First-principles data

Formula & Symmetry & Method & Result \\
\hline
La$_{3}$RuIn & P2$_{1}$/m & r²SCAN & absolute value of eQV_zz/h at the indium nucleus 17.3 MHz; In NQR frequency ν$_{NQR}$ (highest line) 2.82 MHz \\
monoclinic Hg3USe2F6 & C2/m, No. 12 & r2SCAN+rVV10 & effective electron mass at 5° to the a direction 1.9 m₀; electron effective mass along b 2.4 m₀; electron effective mass at 5° from the normal to the ab plane 11 m₀ \\
Ra$_{2}$OIF & C2/m & r2SCAN+rVV10 & O-site V$_{zz}$ 1.16 ×10²¹ V/m²; (V$_{xx}$ − V$_{yy}$)/V$_{zz}$ at the O site 0.87; absolute value of eQV_zz/h at the oxygen nucleus 0.720 MHz; O NQR frequency ν$_{NQR}$ (highest line) 0.195 MHz; I-site V$_{zz}$ 3.75 ×10²¹ V/m²; (V$_{xx}$ − V$_{yy}$)/V$_{zz}$ at the I site 0.90 \\
Ba$_{2}$InSbTe$_{5}$ & Cmc2$_{1}$ & r2SCAN+rVV10 & average partial charge on barium by Bader partitioning 1.41 e; average partial charge on indium by Bader partitioning 0.79 e; average partial charge on antimony by Bader partitioning 0.68 e; average partial charge on tellurium by Bader partitioning -0.86 e \\
monoclinic Fr3RhCl6 & C2/m, No. 12 & r2SCAN+rVV10 & Rh 4d orbital occupancy per atom 7.6; centre of gravity of the occupied Rh 4d states with respect to the top of the valence band -1.81 eV; Cl 3p orbital occupancy per atom 5.6; centre of gravity of the occupied Cl 3p states with respect to the top of the valence band -2.17 eV \\
MnTaO$_{3}$F & P$\bar{1}$ & r2SCAN+U shifted to the HSE06 gap & direct optical absorption onset E$_{onset}$ at 1 μm⁻¹ 4.48 eV; calculated energy difference ΔE (absorption onset minus band gap) 0.13 eV; direct optical absorption onset E$_{onset}$ at 10 μm⁻¹ 5.42 eV; 589 nm absorption coefficient due to k-conserving transitions 0.00 per μm; ideal solar cell efficiency for a 0.5 μm thick absorber with direct absorption only 0.0 % \\
CdTcF$_{6}$ & R$\bar{3}$ & r²SCAN & m$_{e}$* (∥ ab) 4.2 m₀; electron effective mass m$_{e}$* along the c direction 4.0 m₀ \\
RbCoCrF6 & C2/m & r2SCAN+U & ⟨μ$_{spin}$(Co)⟩ including induced moments 3 Bohr magnetons \\
Ca$_{3}$Pt$_{4}$As$_{4}$ & Pmmm & r²SCAN & shear modulus 26.6 GPa; tensile modulus 73.1 GPa; ν 0.38; ρ$_{calc}$ 9.04 g/cc; bulk modulus −V(∂P/∂V) 92.1 GPa; A$_{U}$ 6.3 \\
monoclinic C16H10AuN6NaS6 & P21/c & r2SCAN+rVV10 & electron density-of-states effective mass 9.4 m₀; conduction-band effective DOS at 300 K 7.3e+20 cm⁻³; splitting between the lowest and second-lowest conduction bands 0.00 eV; effective mass (holes) 3.6 m₀; DOS effective mass m*$_{DOS}$ (holes) 3.2 m₀; effective density of states in the valence band at 300 K 1.4e+20 cm⁻³ \\
Cs$_{6}$Cr$_{2}$O$_{7}$ & P2$_{1}$/c & HSE06 & calculated band gap E$_{g}$ 3.42 eV \\
C$_{13}$H$_{9}$BrF$_{3}$N & P2$_{1}$/m & r2SCAN+rVV10 shifted to the HSE06 gap & b-axis refractive index at 589 nm 1.56; index of refraction at 6° to the a-axis for a wavelength of 589 nm 1.99; refractive index at 589 nm nearly normal to the ab plane 2.10 \\